First-principles data

Calculations on carbon on the oxygen site with added hydrogen near the interface of a-Al2O3 on a-InGa3Zn2O8 (1.8 Å into the amorphous InGa3Zn2O8 from interface 1) with r2SCAN (remark: one site in one model; includes a wider rearrangement of the stack; an unsure charge correction; its depth differs with its charge; the passivant doesn't stay bonded at the defect; not checked against measurements) yield a binding energy (positive if bound) relative to a free H atom (Fermi level at the VBM of amorphous InGa3Zn2O8) of 3.88 eV, a binding energy (positive if bound) relative to a free H atom (Fermi level at mid-gap of amorphous InGa3Zn2O8) of 3.03 eV and a binding energy (positive if bound) relative to a free H atom (Fermi level at the CBM of amorphous InGa3Zn2O8) of 2.17 eV. Calculations on a V_O–H complex near the SiO2/polar GaN interface (5.8 Å into the amorphous SiO2 from interface 1, the Ga face, (0001), of GaN against SiO2) with r2SCAN (remark: one site in one model; includes a wider rearrangement of the stack; not checked against measurements) yield a binding energy (positive if bound) relative to a free H atom (charge +1 before and after) of 4.17 eV. With HSE06, we obtain for N on O's site with added H near the interface of amorphous Al2O3 on amorphous InGaZnO4 (6.6 Å into the amorphous InGaZnO4 from interface 2) (remark: one site in one model; includes a wider rearrangement of the stack; an unsure charge correction; the passivant doesn't stay bonded at the defect; not checked against measurements) a binding energy (positive if bound) relative to a free H atom (charge +5 before and after) of 1.88 eV, a binding energy (positive if bound) relative to a free H atom (charge +4 before and after) of 2.89 eV and a binding energy (positive if bound) relative to a free H atom (charge +3 before and after) of 3.22 eV. Calculations on a Si dangling bond (backed by two Si and one O) with added H near the interface of SiO2 on Si0.75Ge0.25(001) strained to Si (0.8 Å into the Si0.75Ge0.25 from interface 2) with HSE06 (remark: one site in one model; a lower structure may be missing; this method missed its lab check) yield a binding energy (positive if bound) relative to a free H atom (charge 0 before and after) of 3.33 eV, a binding energy (positive if bound) relative to a free H atom (Fermi level at the VBM of Si0.75Ge0.25) of 3.02 eV, a binding energy (positive if bound) relative to a free H atom (Fermi level at mid-gap of Si0.75Ge0.25) of 3.33 eV and a binding energy (positive if bound) relative to a free H atom (Fermi level at the CBM of Si0.75Ge0.25) of 3.33 eV. Calculations on an N dangling bond (backed by three Ga) with added H near the interface of Si3N4 on the polar faces of GaN (1.0 Å into the GaN from interface 2, the N face, (000-1), of GaN against Si3N4) with HSE06 (remark: one site in one model; a nearby site is lower; a lower state of another sort isn't counted; a lower structure may be missing; a form with H as a separate proton is probably lower; not checked against measurements) yield a binding energy (positive if bound) relative to a free H atom (charge 0 before and after) of 4.28 eV. With HSE06, we obtain for missing O atom with H added, near the boundary of amorphous SiO2 on amorphous InGaZnO4 (model 2) (0.4 Å into the amorphous SiO2 from interface 1) (remark: one site in one model; not checked against measurements) a binding energy (positive if bound) relative to a free H atom (charge -1 before and after) of 2.78 eV. With HISS, we obtain for a Si dangling bond (backed by one Ge, one O and one Si) with added H near the interface of SiO2 on Si0.5Ge0.5(001) strained to Si (0.7 Å into the Si0.5Ge0.5 from interface 2) (remark: one site in one model; a lower structure may be missing; the same calculation in HSE06 missed its lab check) a binding energy (positive if bound) relative to a free H atom (charge 0 before and after) of 3.39 eV, a binding energy (positive if bound) relative to a free H atom (Fermi level at the VBM of Si0.5Ge0.5) of 3.18 eV, a binding energy (positive if bound) relative to a free H atom (Fermi level at mid-gap of Si0.5Ge0.5) of 3.39 eV and a binding energy (positive if bound) relative to a free H atom (Fermi level at the CBM of Si0.5Ge0.5) of 3.39 eV. Calculations on a C vacancy with added H near the interface of SiO2 on the polar faces of 4H-SiC (3.8 Å into the 4H-SiC from interface 1, the Si face, (0001), of 4H-SiC against SiO2) with HISS (remark: one site in one model; the passivant doesn't stay bonded at the defect; not checked against measurements) yield a binding energy (positive if bound) relative to a free H atom (charge -1 before and after) of 2.83 eV and a binding energy (positive if bound) relative to a free H atom (Fermi level at the CBM of 4H-SiC) of 2.19 eV. With r2SCAN, we obtain for near-interface P_Si–H complex in SiO2/Si(001) model 3 (7.7 Å into the Si from interface 1) (remark: one site in one model; the passivant doesn't stay bonded at the defect; not checked against measurements) a binding energy (positive if bound) relative to a free H atom (Fermi level at mid-gap of Si) of 1.23 eV and a binding energy (positive if bound) relative to a free H atom (Fermi level at the CBM of Si) of 1.61 eV. With HISS, we obtain for an O dangling bond (backed by three Hf) with added H near the interface of amorphous HfO2 on monolayer MoS2 (1.5 Å into the amorphous HfO2 from interface 2) (remark: one site in one model; the defect moves or rebonds away from this site; a lower structure may be missing; not checked against measurements) a binding energy (positive if bound) relative to a free H atom (Fermi level at the VBM of monolayer MoS2) of 4.18 eV. Calculations on a near-interface Si vacancy with added H at Si2N2O on Si(001) (3.5 Å into the Si from interface 1) with HSE06 (remark: one site in one model; a broken-symmetry spin state; not checked against measurements) yield a binding energy (positive if bound) relative to a free H atom (charge +1 before and after) of 3.27 eV, a binding energy (positive if bound) relative to a free H atom (charge 0 before and after) of 3.27 eV, a binding energy (positive if bound) relative to a free H atom (Fermi level at the VBM of Si) of 3.27 eV and a binding energy (positive if bound) relative to a free H atom (Fermi level at mid-gap of Si) of 3.27 eV. Calculations on a Si dangling bond (backed by two Si and one O) with added H near the interface of HfSiO4 on Si(001) (0.7 Å into the Si from interface 1, the upper (001) face of Si against HfSiO4) with HISS (remark: one site in one model; a lower structure may be missing; the same calculation in HSE06 missed its lab check) yield a binding energy (positive if bound) relative to a free H atom (charge 0 before and after) of 3.62 eV, a binding energy (positive if bound) relative to a free H atom (Fermi level at the VBM of Si) of 3.12 eV, a binding energy (positive if bound) relative to a free H atom (Fermi level at mid-gap of Si) of 3.62 eV and a binding energy (positive if bound) relative to a free H atom (Fermi level at the CBM of Si) of 3.61 eV.